DFT results

PBEsol gives the (11-20) face of 2H-copper scandium oxide (thickness t = 6.4 Å) a specific surface energy of 1.06 J/m².